DFT results

zinc iron sulfide (ZnFe2S4) (Fd-3m)
functional: RPBE
total magnetic moment per atom: 0.29 μB per atom

SnGe3Se3Te (Pm), sheared by +5.4% between the [100] and [010] axes
functional: GW (G0W0@PBE)
theoretical bandgap: 0.40 eV

θ-TaN (P-6m2), +2.4% uniaxial strain along [1-100]
functional: vdW-DF
lowest ω_opt(Γ) (< 0 if imaginary): 471.9 1/cm

hafnium platinum sulfide (HfPtS4) (P2/m), -1.2% isotropic strain within the (100) plane
functional: DFT (PBE)
theoretical bandgap: 0.66 eV